compound; symmetry; system; functional; result; experimental value
LaTaON2; No. 24; -; r2SCAN; net magnetic moment μ 0.00 μ_B/atom; -
Au2BrCl; No. 51; gap: HSE06, wavelength: 589, thickness: 500; r2SCAN+rVV10 with independent particles and HSE06's gap, at 589 nm; "refractive index at 589 nm (for photon energies below the direct gap) 2.49; Δn at 589 nm (for hν < direct Eg) 0.233"; -
potassium niobium sulfide KNb3S6; No. 11; -; PBEsol; atomic volume 23.3 Å³/atom; -
potassium indium chloride KInCl3; No. 149; window: 120 400; r2SCAN; "phonon frequency ω of the strongest Raman-active mode with 120 < ω < 400 cm⁻¹ 171 cm⁻¹; Raman efficiency of the most intense line between 120 and 400 cm⁻¹ 145.3 10⁻⁹ per cm and steradian; total Raman scattering efficiency in the 120–400 cm⁻¹ range (excluding LO modes) 393.1 10⁻⁹ per cm and steradian; area of the most intense Raman band in the 120–400 cm⁻¹ range as a percentage of the full-spectrum area 22 %; highest Γ-point phonon frequency without LO–TO splitting 313 cm⁻¹"; -
B4N4Te3; No. 3; -; r2SCAN; "computed Kane energy parameter of the lowest vertical band-to-band transition 1.49 eV; computed absorption onset offset E_onset − Eg 0.21 eV"; -
actinium cobalt aluminum oxide Ac2CoAlO6; No. 225; temperature: 300; Boltzmann equation in PBEsol; average lattice thermal conductivity at 300 K (PBEsol) 7.87 W m-1 K-1; -
Pt3Al5Si; P3m1; -; r2SCAN; formation energy from the elements -0.91 eV per atom; -
TlBi(IO3)4; No. 18; -; HSE06; "computed direct band gap 3.18 eV; computed E_gap with SO coupling 2.78 eV"; -
MoTe3SeI; P-1; -; rev-vdW-DF2; formation energy from the elements -0.24 eV per atom; -
vacancy-ordered double perovskite Cs2PtCl6; -; -; r2SCAN+rVV10; "theoretical density 4.30 g/cc; energy relative to the most stable decomposition products -194 meV/atom; E_coh per atom 3.32 eV per atom"; density 4.197 g/cm³
Rh2O3; R-3c; -; HSE06; computed energy band gap 2.55 eV; optical gap 1.22 eV (Rh2O3-I, corundum, indirect, weak transition near 830 nm, reflectance)
thortveitite-type Mn2As2O7; -; -; HSE06; computed direct band gap 3.34 eV; -